Simulation summary

1. La4RuAu in C2/c, (001) surface, 12.2 Å film: DFT-PBEsol work function φ 2.7 eV